DFT results

## V_O near the a-HfO$_{2}$/a-InGaZnO$_{4}$ interface, 0.8 Å into the amorphous InGaZnO4 from interface 1, total charge +1, reaction: H in the O vacancy → the vacancy + H on a nearby anion
r2SCAN + harmonic transition-state theory results
remark: one path at one site in one model; may include a change elsewhere in the stack; only H's modes are counted; no tunnelling; not checked against measurements
forward-rate isotope ratio, H over D, at T = 125 °C: 1.9
forward-rate isotope ratio, H over D, at T = 400 °C: 1.6
KIE (k$_{H}$/k$_{D}$) of the reverse reaction at 125 °C: 4.8
KIE (k$_{H}$/k$_{D}$) of the reverse reaction at 400 °C: 2.5

## normal O site near the interface of an amorphous HfO$_{2}$ film on amorphous In$_{2}$O$_{3}$, 3.2 Å into the amorphous HfO2 from interface 1, total charge +1, reaction: O-H → H on another O, sought towards the channel's middle
r2SCAN + harmonic transition-state theory results
remark: one path at one site in one model; only H's modes are counted; no tunnelling; not checked against measurements
forward-rate isotope ratio, H over D, at T = 125 °C: 3.7
forward-rate isotope ratio, H over D, at T = 400 °C: 2.4
KIE (k$_{H}$/k$_{D}$) of the reverse reaction at 125 °C: 3.4
KIE (k$_{H}$/k$_{D}$) of the reverse reaction at 400 °C: 2.3

## O vacancy near the interface of monoclinic ZrO$_{2}$(001) on amorphous SiO$_{2}$, 0.2 Å into the monoclinic ZrO2 from interface 1, total charge +1, reaction: H in the O vacancy → the vacancy + H on a nearby anion
r2SCAN + harmonic transition-state theory results
remark: one path at one site in one model; a route with other bond changes is lower; only H's modes are counted; no tunnelling; not checked against measurements
forward-rate isotope ratio, H over D, at T = 125 °C: 2.2
forward-rate isotope ratio, H over D, at T = 400 °C: 1.7
KIE (k$_{H}$/k$_{D}$) of the reverse reaction at 125 °C: 4.0
KIE (k$_{H}$/k$_{D}$) of the reverse reaction at 400 °C: 2.5

## silicon dangling bond back-bonded to three nitrogen atoms near the interface of Si$_{3}$N$_{4}$ on polar Al$_{0.25}$Ga$_{0.75}$N faces, 5.1 Å into the amorphous Si3N4 from interface 2, the N face, (000-1), of Al0.25Ga0.75N against Si3N4, total charge 0, reaction: Si-H + HF → Si-F + H2
r2SCAN + harmonic transition-state theory results
remark: one path at one site in one model; only H's modes are counted; no tunnelling; not checked against measurements
forward-rate isotope ratio, H over D, at T = 125 °C: 2.9
forward-rate isotope ratio, H over D, at T = 400 °C: 2.0
KIE (k$_{H}$/k$_{D}$) of the reverse reaction at 125 °C: 2.7
KIE (k$_{H}$/k$_{D}$) of the reverse reaction at 400 °C: 2.2

## an O vacancy near the interface of amorphous Al2O3 on amorphous InGa3Zn2O8, 1.7 Å into the amorphous InGa3Zn2O8 from interface 2, total charge +1, reaction: H in the O vacancy → the vacancy + H on a nearby anion
r2SCAN + harmonic transition-state theory results
remark: one path at one site in one model; an end point may not be fully relaxed; only H's modes are counted; no tunnelling; not checked against measurements
forward-rate isotope ratio, H over D, at T = 125 °C: 1.8
forward-rate isotope ratio, H over D, at T = 400 °C: 1.5

## O vacancy near the interface of SiO$_{2}$ on polar GaN surfaces, 0.7 Å into the amorphous SiO2 from interface 1, the Ga face, (0001), of GaN against SiO2, total charge +1, reaction: H in the O vacancy → the vacancy + H on a nearby anion
r2SCAN + harmonic transition-state theory results
remark: one path at one site in one model; only H's modes are counted; no tunnelling; not checked against measurements
forward-rate isotope ratio, H over D, at T = 125 °C: 1.8
forward-rate isotope ratio, H over D, at T = 400 °C: 1.5
KIE (k$_{H}$/k$_{D}$) of the reverse reaction at 125 °C: 3.2
KIE (k$_{H}$/k$_{D}$) of the reverse reaction at 400 °C: 2.1

## a Si dangling bond (backed by three Si) near the interface of HfO2/SiO2 on Si(001) (model 2), 0.6 Å into the Si from interface 1, the upper (001) face of Si against SiO2, total charge 0, reaction: Si• + H2 → Si-H + H
r2SCAN + harmonic transition-state theory results
remark: one path at one site in one model; only H's modes are counted; no tunnelling; the same calculation in HSE06 missed its lab check
forward-rate isotope ratio, H over D, at T = 125 °C: 4.4
forward-rate isotope ratio, H over D, at T = 400 °C: 2.7

## DB_Si (Ge2O back-bond configuration) near the Si$_{0.75}$Ge$_{0.25}$(001)/SiO$_{2}$/HfO$_{2}$ interface (Si$_{0.75}$Ge$_{0.25}$ at the in-plane lattice constant of Si), 0.4 Å into the Si0.75Ge0.25 from interface 4, the lower (001) face of Si0.75Ge0.25 against SiO2, total charge 0, reaction: Si-H + H2O → Si-OH + H2
r2SCAN + harmonic transition-state theory results
remark: one path at one site in one model; only H's modes are counted; no tunnelling; not checked against measurements
forward-rate isotope ratio, H over D, at T = 125 °C: 4.0
forward-rate isotope ratio, H over D, at T = 400 °C: 2.5

## a regular Si-Si bond near the interface of Si4O5N2 on Si(001), 1.0 Å into the Si from interface 1, total charge 0, reaction: Si-Si + H2O → Si-OH + H-Si
r2SCAN + harmonic transition-state theory results
remark: one path at one site in one model; only H's modes are counted; no tunnelling; not checked against measurements
forward-rate isotope ratio, H over D, at T = 125 °C: 5.0
forward-rate isotope ratio, H over D, at T = 400 °C: 2.8
KIE (k$_{H}$/k$_{D}$) of the reverse reaction at 125 °C: 2.0
KIE (k$_{H}$/k$_{D}$) of the reverse reaction at 400 °C: 1.6

## oxygen vacancy near the interface of silicon (001) with SiO$_{2}$, 1.3 Å into the amorphous SiO2 from interface 1, total charge +1, reaction: Si-H-Si → Si-Si + H on a nearby anion
r2SCAN + harmonic transition-state theory results
remark: one path at one site in one model; only H's modes are counted; no tunnelling; not checked against measurements
forward-rate isotope ratio, H over D, at T = 125 °C: 2.0
forward-rate isotope ratio, H over D, at T = 400 °C: 1.6

## V_O near the a-Al$_{2}$O$_{3}$/a-InGaZn$_{4}$O$_{7}$ interface, 1.9 Å into the amorphous Al2O3 from interface 1, total charge +2, reaction: H in the O vacancy + H on a nearby anion → the vacancy + H2
r2SCAN + harmonic transition-state theory results
remark: one path at one site in one model; the reactants have a lower arrangement; only H's modes are counted; no tunnelling; not checked against measurements
forward-rate isotope ratio, H over D, at T = 125 °C: 3.7
forward-rate isotope ratio, H over D, at T = 400 °C: 2.3

## normal O site near the interface of an amorphous HfO$_{2}$ film on amorphous InGaZn$_{4}$O$_{7}$, 2.7 Å into the amorphous InGaZn4O7 from interface 1, total charge +1, reaction: O-H → H on another O, sought towards the channel's middle
r2SCAN + harmonic transition-state theory results
remark: one path at one site in one model; only H's modes are counted, with one too many at the saddle; no tunnelling; not checked against measurements
forward-rate isotope ratio, H over D, at T = 125 °C: 2.4
forward-rate isotope ratio, H over D, at T = 400 °C: 1.6
KIE (k$_{H}$/k$_{D}$) of the reverse reaction at 125 °C: 2.6
KIE (k$_{H}$/k$_{D}$) of the reverse reaction at 400 °C: 1.7

## V_O near the a-Al$_{2}$O$_{3}$/a-InGaZnO$_{4}$ interface, 5.1 Å into the amorphous Al2O3 from interface 1, total charge +2, reaction: H in the O vacancy + H on a nearby anion → the vacancy + H2
r2SCAN + harmonic transition-state theory results
remark: one path at one site in one model; only H's modes are counted; no tunnelling; not checked against measurements
forward-rate isotope ratio, H over D, at T = 125 °C: 3.2
forward-rate isotope ratio, H over D, at T = 400 °C: 2.2
KIE (k$_{H}$/k$_{D}$) of the reverse reaction at 125 °C: 1.9
KIE (k$_{H}$/k$_{D}$) of the reverse reaction at 400 °C: 1.9

## an O vacancy near the interface of orthorhombic Hf0.5Zr0.5O2(100) on amorphous SiO2, 0.7 Å into the orthorhombic Hf0.5Zr0.5O2 from interface 1, total charge +1, reaction: H in the O vacancy → the vacancy + H on a nearby anion
r2SCAN + harmonic transition-state theory results
remark: one path at one site in one model; only H's modes are counted; no tunnelling; not checked against measurements
forward-rate isotope ratio, H over D, at T = 125 °C: 0.9
forward-rate isotope ratio, H over D, at T = 400 °C: 1.1
KIE (k$_{H}$/k$_{D}$) of the reverse reaction at 125 °C: 2.2
KIE (k$_{H}$/k$_{D}$) of the reverse reaction at 400 °C: 1.8

## regular Zn-O bond near the a-HfO$_{2}$/a-In$_{3}$GaZn$_{2}$O$_{8}$ interface, 0.9 Å into the amorphous HfO2 from interface 1, total charge 0, reaction: among the atoms of Zn-O + HF, a step that breaks O-H and Hf-O and forms Zn-O, O-Hf and O-H
r2SCAN + harmonic transition-state theory results
remark: one path at one site in one model; a more direct path may be much lower; more than one step, with one saddle converged; only H's modes are counted; no tunnelling; not checked against measurements
forward-rate isotope ratio, H over D, at T = 125 °C: 2.1
forward-rate isotope ratio, H over D, at T = 400 °C: 1.7
KIE (k$_{H}$/k$_{D}$) of the reverse reaction at 125 °C: 2.2
KIE (k$_{H}$/k$_{D}$) of the reverse reaction at 400 °C: 1.8

## near-interfacial dangling bond on a C atom that replaces a top-layer Si and bonds to three other C atoms in SiO$_{2}$-covered polar-face 4H-SiC (model 4), 0.9 Å into the 4H-SiC from interface 1, the Si face, (0001), of 4H-SiC against SiO2, total charge +1, reaction: C-H + H on an anion → bare C + H2
r2SCAN + harmonic transition-state theory results
remark: one path at one site in one model; the reactants have a lower arrangement; only H's modes are counted; no tunnelling; the same calculation in HSE06 missed its lab check
forward-rate isotope ratio, H over D, at T = 125 °C: 9.8
forward-rate isotope ratio, H over D, at T = 400 °C: 3.8